First-principles data

CsCl-type CsF (Pm-3m) was studied in SevenNet-0 (machine-learned potential), where its elastic constant C11 equals 59.96 GPa, its elastic constant C12 equals 4.65 GPa and its elastic constant C44 equals -0.65 GPa.
TiSi2 (titanium disilicide) (Fm-3m) was studied in PBEsol (remark: doubtful: the cell is unstable against strain in DFT), where its elastic constant C11 equals 2.86 GPa, its elastic constant C12 equals 142.3 GPa and its elastic constant C44 equals -55.35 GPa.
Within PET-OMat-S (machine-learned potential), MoNi (P-6m2) (remark: doubtful: the cell is unstable against strain in DFT) is found to have an elastic constant C11 of 236.9 GPa, an elastic constant C12 of 259.6 GPa, an elastic constant C13 of 167.6 GPa, an elastic constant C33 of 344.8 GPa and an elastic constant C44 of 89.22 GPa.
Within LDA, LiBTe2 (P3m1) (remark: doubtful: the cell is unstable against strain in DFT) is found to have an elastic constant C11 of 37.41 GPa, an elastic constant C12 of 70.41 GPa, an elastic constant C13 of 20.82 GPa, an elastic constant C33 of 79.26 GPa and an elastic constant C44 of 6.05 GPa.
ScBN2 (P3m1) was studied in SevenNet-l3i5 (machine-learned potential), where its elastic constant C11 equals 182.8 GPa, its elastic constant C12 equals 194.5 GPa, its elastic constant C13 equals 109.2 GPa, its elastic constant C33 equals 324.1 GPa and its elastic constant C44 equals -56.34 GPa.
Within PET-MAD-S 1.6+D3(BJ) (machine-learned potential), SnZnPbSe4 (I-4) is found to have an elastic constant C11 of 40.37 GPa, an elastic constant C12 of 38.83 GPa, an elastic constant C13 of 18.75 GPa, an elastic constant C33 of 32.73 GPa and an elastic constant C44 of -19.47 GPa.
Na2O (sodium oxide) (P63/mmc) (under an applied pressure of 0.5 GPa) was studied in MACE-MPA-0+D3(BJ) (machine-learned potential), where its elastic constant C11 equals 76.62 GPa, its elastic constant C12 equals 101.5 GPa, its elastic constant C13 equals 30.12 GPa, its elastic constant C33 equals 45.16 GPa and its elastic constant C44 equals 38.37 GPa.
LaAg (Pm-3m) (on the lattice of ScAg) was studied in PET-OMat-S (machine-learned potential), where its elastic constant C11 equals 131.1 GPa, its elastic constant C12 equals 158.1 GPa and its elastic constant C44 equals 60.20 GPa.